DFT results

| Formula | Symmetry | Case | Functional | Ionization energy [eV] | measured |
|---|---|---|---|---|---|
| corundum-type In2O3 | R-3c | (0001) surface, 12.3 Å film | DFT (r2SCAN) | 6.4 | In2O3 (Ia-3): ionisation energy 8.15 eV |